First-principles data

Cu at the symmetric Σ9 (221)[1-10] tilt GB in Rh (fcc), on Rh sites, solute coverage 4.62 atoms/nm² / r²SCAN / min. Cu-Rh interatomic distance, d_min: 2.60 Å / shortest copper-copper distance: 2.69 Å / Bader charge qB of the Cu impurity: 0.22 e / solute-induced expansion normal to the boundary (relative to the clean boundary): -0.06 Å